Crystal, Space group, Method, Result
Pb2Na2O3, "C2/m, monoclinic", r2SCAN+rVV10, hole effective mass along the c axis 0.65 m_0; effective mass of holes in the b direction 2.8 m_0; mh* (⊥ bc plane) 29 m_0
PtN2S2, "C2/m, monoclinic", r2SCAN+rVV10, hole effective mass along the a axis 1.4 m_0; effective mass of holes in the b direction 1.4 m_0; effective hole mass along the ab-plane normal 26 m_0
PON, "P1, triclinic", r2SCAN meta-GGA, hole mass 4° off the a-axis 4.3 m_0; mh at 4° to the (001) plane normal 9.0 m_0; effective mass of holes in the b direction 45 m_0
BeHCl, "Cmc21, orthorhombic", r2SCAN+rVV10, effective mass of holes in the b direction 1.8 m_0; hole effective mass along the c axis 1.9 m_0; hole effective mass along the a axis 2.0 m_0
BaCuV2O7, Pnma, r2SCAN meta-GGA, effective mass of holes in the b direction 13 m_0; hole effective mass along the c axis 36 m_0
C10H12CuN6S2, P21/c, r2SCAN+rVV10, hole effective mass along the a axis 0.75 m_0
FrBeF3, Pnma, r2SCAN meta-GGA, effective mass of holes in the b direction 3.4 m_0; hole effective mass along the a axis 7.7 m_0; hole effective mass along the c axis 24 m_0